Calculated properties

compound  case  theory  remark  U_eff = E(q+1) + E(q−1) − 2E(q) at q = 0 [eV]  U_eff = E(q+1) + E(q−1) − 2E(q) at q = -1 [eV]
a-O60Al40  substitutional Rh on the Al site (RhAl), average over sites  HSE06  this method failed its lab check; a learned potential made the glass  1.79  1.58